Calculated properties

CHCHCC adsorbed on Al/Rh-terminated RhAl(110) / rev-vdW-DF2 / closest C(ads)–Rh(surf) contact 1.99 angstrom / closest C(ads)–Al(surf) contact 2.18 angstrom / longest C-C bond length in the adsorbate 1.43 angstrom / C–H bond length in the adsorbate 1.10 angstrom